ThCu6 [Pnma] was studied in r²SCAN, where its resistivity times mean free path along worst axis equals 19.3 ×10⁻¹⁶ Ω m².

Within r²SCAN, niobium digermanide (NbGe2) [I4/mmm] (remark: metallic, and in good metals electrons carry most of the heat) is found to have an electronic thermal conductivity by Wiedemann Franz at 300 K of 59 W/(m K), a bulk over shear modulus of 1.23, a longitudinal sound speed of 6.25 km/s, a transverse sound speed of 3.91 km/s, a mean sound speed of 4.30 km/s, a Debye temperature of 506 K and a minimum lattice thermal conductivity of 1.2 W/(m K).

Within r²SCAN, Li2(SH)(SeH) [Pm] is found to have an electron mass (along a) of 0.22 m_e, an electron mass (normal to the ab plane) of 1.1 m_e and an electron mass (along b) of 1.2 m_e.

manganese(III) arsenate (MnAsO4) [P2_1/c] was studied in r2SCAN+U, where its elastic constant (C46) equals 5.1 GPa.